DFT results

r2SCAN gives Ag$_7$Al$_2$ (P-3m1, No. 164) an average volume per atom of 16.9 Å3/atom.
r²SCAN+rVV10 gives the (211) surface of PdPtIn2 (Fm-3m) a work function of 4.52 eV.
As measured, CuTe (Pmmn) has a cohesive energy of 3 eV per atom (heats of formation). As measured, CuTe (orthorhombic, Pmmn) has a density of 7.09 g/cm³ (298 K). r2SCAN gives cupric telluride (P3m1, No. 156) a density ρ of 6.56 g/cm^3, a decomposition energy (negative if stable) of 29 meV atom⁻¹, a cohesive energy of 3.14 eV atom⁻¹ and a DOS at the Fermi level of 0.51 per eV per atom.
HSE06 gives ordered Sc$_{0.25}$Al$_{0.75}$N (Pm-3m, No. 221) a computed energy band gap of 3.40 eV.
r2SCAN gives Zr$_3$Sn$_2$ON (P2/m, No. 10) a shear modulus μ of 56 GPa and a Young's modulus of elasticity of 148 GPa.
r2SCAN predicts that LaAg7Al5 (Imm2) has a shear modulus μ of 39 GPa and a Young's modulus of elasticity of 104 GPa.
r2SCAN predicts that Li$_7$Nb$_9$O$_{18}$ (P6$_3$/mmc, No. 194) has a density ρ of 5.61 g/cm^3, a decomposition energy (negative if stable) of 29 meV atom⁻¹, a cohesive energy of 6.14 eV atom⁻¹ and a DOS at the Fermi level of 0.12 per eV per atom.
DD-r²SCANH with spin-orbit coupling predicts that rutile germanium(IV) oxide (P4$_2$/mnm, No. 136) has an energy by which the lowest direct gap exceeds the band gap with the DD-r2SCANH functional of 0.00 eV.
r2SCAN gives the (211) surface of pyrochlore Tl$_2$Ge$_2$O$_7$ a work function of 6.46 eV.
r2SCAN predicts that Hf$_4$TlPbB$_6$ (P3m1, No. 156) has a total magnetic moment per atom of 0.00 μ_B/atom.
r2SCAN predicts that the (21-30) surface of SrCo$_2$Al$_9$ (P6/mmm, No. 191) (without spin polarization) has a surface energy of 1.53 J/m^2.
r²SCANh predicts that Cu24As7S32At (P-42m) has an average volume per atom of 18.4 Å3/atom.
r²SCAN+rVV10 gives LiSiSe$_2$ (P2/c, No. 13) a total magnetic moment per atom of 0.00 μ_B/atom.
r2SCAN gives Ta$_3$Ru$_{12}$Ga$_{10}$Ge (Amm2, No. 38) a density ρ of 11.41 g/cm^3, a decomposition energy (negative if stable) of 24 meV atom⁻¹ and a DOS at the Fermi level of 0.23 per eV per atom.
HSE06 predicts that Ti$_2$GeO$_6$ (P4$_2$/mnm, No. 136) has a computed minimum vertical gap between the valence and conduction bands of 3.02 eV, a density ρ of 4.89 g/cm^3 and a decomposition energy (negative if stable) of 45 meV atom⁻¹.
r²SCAN+rVV10 gives KHf$_{20}$HTe$_8$ (P1, No. 1) an elongation of the crystal's equilibrium form of 1.01, an ECS flatness of 5.25, an area fraction of the dominant facet family in the Wulff shape of 73 %, a Wulff-shape surface energy Σγ_hkl A$_{hkl}$/ΣA_hkl of 0.54 J/m^2, a nanoparticle formation energy (size 5 nm) of -0.342 eV atom⁻¹ and a sphericity of the Wulff shape of 0.59.